MACE-MPA-0 (machine-learned potential) gives Al$_{7}$Ni$_{3}$Pt$_{2}$Co$_{2}$ [P4/mmm] (same cell size and shape as Ir$_{2}$Pt$_{2}$Ni$_{3}$Al$_{7}$) a K$_{0}$ of 136 GPa. LDA predicts that Sr$_{4}$Te$_{3}$ [R-3m] (-2.4% strain along the [1-100] axis, no transverse cell relaxation) has an E(ε) − E(0) of 3.196 meV atom⁻¹ and a stress along the uniaxial loading direction (positive for tension) of -1.131 GPa.